Compound	Symmetry	Case	Functional	Remark	Result
zinc-blende GaP	F-43m	-	DFT-r2SCAN	-	on-site force constant of P (in any direction) 13.1 eV/Å²
zinc-blende Ge0.5Si0.5	-	P_i center, ordered cell, defect charge +1	DFT-r2SCAN	rough, as an atom is too loosely held to be harmonic	on-site force constant of P (softest direction) 5.2 eV/Å²; on-site force constant of P (intermediate direction) 7.3 eV/Å²; on-site force constant of P (stiffest direction) 7.3 eV/Å²